- ZrWTa2Se8 (P3m1): HSE06 hybrid DFT density of states N(E) averaged over approximately EF ± 0.4 eV 0.342 states/eV per atom
- Li2TaBiO6 (R3), +1% biaxial strain in the (0001) plane: r2SCAN meta-GGA static dielectric constant 30.3
- lead bismuth oxybromide (I4mm): PET-OMAD-S (machine-learned potential) volume per atom 20.1 Å3/atom
- ZrGe2O6 (P-31m), shear strain of +4.5% between the [11-20] and [0001] directions: r2SCAN meta-GGA elastic strain energy 10.01 meV/atom, shearing stress 6.847 GPa